DFT results

Task: estimate the HSE06 on r²SCAN geometries result for an O atom (bonded to 3 In and 1 Ga; 2.58 Å from the defect) at an O vacancy holding two H (charge +2; as one H on metal and a hydroxyl; the missing O was bonded to 2 In and 1 Ga; nearest metals Ga at 1.9 Å, In at 2.2 Å, In at 2.2 Å, In at 3.4 Å and In at 3.7 Å) in amorphous In-Ga oxide (In:Ga = 2:1) (remark: such values missed their lab check; a learned potential made the glass).
Answer: ¹⁷O C_Q -2.29 MHz

Task: estimate the r²SCAN with semicore states result for an O atom (bonded to 2 Ga and 2 Zn at 1.86 to 2.37 Å) in amorphous GaZnO_x (Ga/Zn = 1/2) (melt-quench model no. 3, without defects) (remark: such values missed their lab check; a learned potential made the glass).
Answer: ¹⁷O C_Q 3.73 MHz

Task: estimate the r2SCAN meta-GGA result for an O atom (bonded to 1 In and 3 Ga; 3.00 Å from the defect) at interstitial H (charge +1; as a hydroxyl; nearest metals Ga at 2.4 Å, In at 2.8 Å, Ga at 2.8 Å, In at 3.0 Å and Ga at 3.1 Å) in amorphous In-Ga oxide (In:Ga = 1:2) (remark: such values missed their lab check; a learned potential made the glass).
Answer: ¹⁷O C_Q 3.11 MHz and asymmetry parameter η of the electric field gradient tensor 0.48

Task: estimate the HSE06 on r²SCAN geometries result for an O atom (bonded to 1 In and 2 Ga; to 2 In and 2 Ga without the defect; 2.52 Å from the defect) at an O vacancy (charge +2; the missing O was bonded to 3 Ga; nearest metals Ga at 2.3 Å, Ga at 2.3 Å, Ga at 2.9 Å, Zn at 3.0 Å and Ga at 3.0 Å) in amorphous mixed oxide of indium, gallium and zinc in the atomic proportions 1:4:1 (remark: such values missed their lab check; a learned potential made the glass; includes a lasting rearrangement of the glass).
Answer: ¹⁷O C_Q 4.70 MHz

Task: estimate the LAK on r²SCAN geometries result for an O atom (bonded to 3 Ga at 1.84 to 1.96 Å) in amorphous InGaO_x (In/Ga = 1/5) (melt-quench model no. 8, without defects) (remark: such values missed their lab check; a learned potential made the glass).
Answer: ¹⁷O C_Q 5.82 MHz

Q: What does LAK on r²SCAN geometries give for an O atom (bonded to 2 Ga and 2 Zn; 3.00 Å from the defect) at an O vacancy with one H 2.0 Å away (charge -1; as H on metal; the missing O was bonded to 1 In and 2 Ga; the metals nearest to the vacant site are In at 1.5 Å, Ga at 2.0 Å, Ga at 2.6 Å, Zn at 3.3 Å and Ga at 3.4 Å) in amorphous mixed oxide of indium, gallium and zinc in the atomic proportions 2:3:1 (remark: such values missed their lab check; a learned potential made the glass; it may ionize in a larger cell; metals trap two of the electrons, and in HSE06 such forms are almost never as stable as charge +1)?
A: The ¹⁷O C_Q is -2.65 MHz.

Task: estimate the LAK on r²SCAN geometries result for an O atom (bonded to 2 In and 1 Ga at 1.81 to 2.17 Å) (the higher in coupling of 2 such) in amorphous InGaO_x (In/Ga = 1/1) (melt-quench model no. 7, without defects) (remark: such values missed their lab check; a learned potential made the glass).
Answer: ¹⁷O C_Q 5.02 MHz

Q: What does LAK on r²SCAN geometries give for an O atom (bonded to 1 In and 3 Zn; 2.56 Å from the defect) at an O vacancy holding one H (charge -1; as H on metal; the missing O was bonded to 1 In and 3 Zn; nearest metals Zn at 1.5 Å, Zn at 1.9 Å, In at 2.2 Å, Zn at 2.7 Å and Zn at 2.9 Å) in amorphous InZnO_x (In/Zn = 1/3) (remark: such values missed their lab check; a learned potential made the glass; it may ionize in a larger cell; metals trap two of the electrons, and in HSE06 such forms are almost never as stable as charge +1)?
A: The ¹⁷O C_Q is 1.85 MHz.

Task: estimate the LAK on r²SCAN geometries result for an O atom (bonded to 3 In and 1 Zn; 3.35 Å from the defect) at an O vacancy (charge 0; the missing O was bonded to 1 In and 2 Ga; nearest metals Ga at 1.5 Å, In at 1.9 Å, Ga at 2.2 Å, Ga at 3.4 Å and Ga at 3.5 Å) in amorphous mixed oxide of indium, gallium and zinc in the atomic proportions 3:2:1 (remark: such values missed their lab check; a learned potential made the glass).
Answer: ¹⁷O C_Q -2.05 MHz

Task: estimate the r2SCAN meta-GGA result for an O atom (neighbours In at 2.04 Å (which has 5 O), In at 2.06 Å (6 O), In at 2.07 Å (5 O); 2.57 Å from the defect) at an O vacancy holding one H (charge +1; as H on metal; the missing O was bonded to 4 In; nearest metals In at 2.1 Å, In at 2.1 Å, In at 2.4 Å, In at 2.5 Å and In at 3.5 Å) in In₂O₃ with an amorphous structure (remark: such values missed their lab check; a learned potential made the glass).
Answer: ¹⁷O C_Q 5.65 MHz and asymmetry parameter η of the electric field gradient tensor 0.28

Task: estimate the LAK on r²SCAN geometries result for an O atom (bonded to 3 Ga; 3.56 Å from the defect) at an O vacancy holding one H (charge -1; as H on metal; the missing O was bonded to 2 Ga and 1 Zn; nearest metals Zn at 1.7 Å, Ga at 1.7 Å, Ga at 2.1 Å, Zn at 3.4 Å and Ga at 3.5 Å) in amorphous GaZnO_x (Ga/Zn = 1/1) (remark: such values missed their lab check; a learned potential made the glass; metals trap two of the electrons).
Answer: ¹⁷O C_Q 4.18 MHz

Q: What does r2SCAN meta-GGA give for an O atom (bonded to 2 In and 2 Zn; to 1 In and 2 Zn without the defect; 3.02 Å from the defect) at interstitial H (charge -1; as a hydroxyl; nearest metals In at 2.2 Å, In at 2.5 Å, Zn at 2.5 Å, In at 2.9 Å and Zn at 3.2 Å) in amorphous InZnO_x (In/Zn = 2/1) (remark: such values missed their lab check; a learned potential made the glass; it may ionize in a larger cell; metals trap two of the electrons, and in HSE06 such forms are almost never as stable as charge +1)?
A: The ¹⁷O C_Q is -3.23 MHz and the asymmetry parameter η of the electric field gradient tensor is 0.11.

Q: What does HSE06 on r²SCAN geometries give for an O atom (bonded to 3 Ga; 2.83 Å from the defect) at an O vacancy (charge 0; the missing O was bonded to 3 Ga and 1 Zn; nearest metals Ga at 1.6 Å, Ga at 1.8 Å, Ga at 2.1 Å, Zn at 2.7 Å and Ga at 3.5 Å) in amorphous GaZnO_x (Ga/Zn = 5/1) (remark: such values missed their lab check; a learned potential made the glass)?
A: The ¹⁷O C_Q is 5.62 MHz.